C dangling bond (backed by three Si, a C adatom over a second-layer C) with added OH near the interface of SiO2 on the polar faces of 4H-SiC, 0.4 Å into the amorphous SiO2 from interface 1, the Si face, (0001), of 4H-SiC against SiO2 by HSE06 hybrid DFT (remark: one site in one model; the site was built around H, so may be tight; a lower structure may be missing; its depth differs with its charge; not checked against measurements) → binding energy of OH at the defect relative to a free OH radical (positive if bound), same charge 0 before and after 4.16 eV, binding energy (positive if bound) relative to a free OH radical (Fermi level at mid-gap of 4H-SiC) 3.25 eV, binding energy (positive if bound) relative to a free OH radical (Fermi level at the CBM of 4H-SiC) 4.16 eV